Computed values

HSE06 predicts that the Vac$_\text{O}$ defect in A-La$_2$O$_3$ (charge -2, spin 1, on the O site with 4 La at a mean 2.39 Å, about C3v symmetry, nucleus: La with 6 O at 2.42 to 2.81 Å, with the most spin) (remark: hardly checked against measurements for such a metal; the orbital term is left out, and may be large; the isotropic part lacks core polarization) has a ¹³⁹La isotropic hyperfine coupling constant of 213 MHz and an anisotropic HF constant b of ¹³⁹La (defined by A∥ = a + 2b) of 3.72 MHz.